1. V_Ge center in the near-interface region of SiO$_2$-on-Si$_{0.5}$Ge$_{0.5}$(001) with Si$_{0.5}$Ge$_{0.5}$ strained in plane to Si, 2.0 Å into the Si0.5Ge0.5 from interface 2, at a site bonded to 1 Ge + 3 Si: TASK (remark: one site in one model; one charge is only metastable; the defect moves or rebonds away from this site; not converged with the cell's size; the same calculation in HSE06 missed its lab check) transition level above valence band of Si0.5Ge0.5 (+2/+1) -0.86 eV